Calculated properties

compound	space group	case	functional	remark	result
fluorinated (0001)-oriented α-Al2O3 slab with 15.3 F atoms per nm² in bridging positions	-	surface F atom (bonded to C of the adsorbate; 1.7 Å above the adsorbate-free surface's top heavy atom) beside reacted CH2 (turned into CH2F (with F from the slab, on Al)), 0.73 nm⁻² coverage	r2SCAN on r2SCAN+rVV10 geometries	other products may be lower	Bader charge on F in the ground state -0.65 e; Bader charge of F with the core hole (hole charge included) 0.07 e
the reaction Al(C2H5)3* → Al(C2H5)2* + C2H5* on Al-terminated Al3Ti(110) precovered with 17.9 Ti per nm²	-	1.4 nm² cell	optB88-vdW//rev-vdW-DF2	the same calculation in rev-vdW-DF2 missed its lab check on clean surfaces' barriers; the program warned about an electronic state; an adsorbed state may be short-lived; it may split as it lands; no saddle, and the path may rise further	ΔE_max of the proposed path vs. adsorbed reactant 0.03 eV
wurtzite InN	#186	Pt_{In} defect, chemical potentials referenced to the elemental phases	r2SCAN with HSE06 band edges	an unsure finite-size correction; a lower state may be missing; not checked against measurements	formation energy (EF = Eg/2) 3.11 eV; lowest-formation-energy charge state at midgap 3 e
a Ge dangling bond (backed by three Ge) near the interface of SiO2 on Ge(001)	-	1.1 Å into the Ge from interface 2, total charge 0, reaction: Ge• + H2O → Ge-OH + H	HSE06 hybrid DFT	one path at one site in one model; the released atom ends up bonded, not free; a higher saddle may be missing; not checked against measurements	energy at the top of the minimum-energy path relative to the unreacted neutral dangling bond and isolated H2O 1.53 eV
ferroelectric Pca2_1 Hf0.5Zr0.5O2(111) film sandwiched between Ru(0001) electrodes under short-circuit conditions	-	6 cation planes thick, ordered alloy, hcp Ru strained to fit the film, abrupt single-domain model, polarization counted from cubic fluorite, with Nb in place of the metal of the electrode's first plane at its top interface	PBEsol on r2SCAN+rVV10 geometries	not checked against measurements	average electron barrier of the two contacts, poled up minus poled down 0.00 eV; Eup − E_down per unit area 0.19 J m⁻²
amorphous In-Zn-O with In:Zn = 1:2	-	Zn atom (bonded to 4 O at 1.95 to 2.07 Å), non-defective cell, melt-quench realization 4	HSE06 on r2SCAN geometries	such values missed their lab check; a learned potential made the glass	⁶⁷Zn quadrupolar coupling constant C_Q -25.7 MHz
oxygen vacancy near the interface of (0001)-oriented GaN with HfO2	-	depth 4.7 Å in a-HfO2 from interface 2 with the N face (000-1) of GaN, site with 3 Hf neighbours	HISS	one site in one model; not converged with the cell's size; a lower structure may be missing; the same calculation in HSE06 missed its lab check	effective Hubbard correlation energy U of the defect at charge +1 -0.41 eV
aqueous [Pd(C2O4)(OH)(H2O)]⁻	-	square planar, singlet, ligand bound by 2 carboxyl O; ligand, in any protonation state: oxalate	B3LYP-D4/C-PCM with 12 explicit outer waters	-	Pd–O(ligand carboxyl) bond distance (mean) 2.034 Å; d_avg(Pd–OH) 2.000 Å; average Pd–OH₂ bond length 2.066 Å; number of hydrogen bonds donated to outer-sphere water molecules 3; number of hydrogen bonds accepted from outer-sphere water molecules 6